First-principles data

C6H10Cl4N2Pt [P21/c]; r2SCAN+rVV10; mean Bader basin volume (N): 17.2 Å³; mean Bader basin volume (H): 6.2 Å³; mean Bader basin volume (Pt): 13.6 Å³; mean Bader basin volume (C): 9.5 Å³; mean Bader basin volume (Cl): 30.5 Å³
Li7Ba2 [R-3m]; r²SCAN; electrons outside the atoms per formula unit: 7.12